r2SCAN+D3(BJ) predicts that InGaSTe in P-3m1 (-1.5% biaxial strain in the (0001) plane, other dimensions held) has a min. optical phonon freq. at Γ (imag. as negative) of 20.61 cm^-1.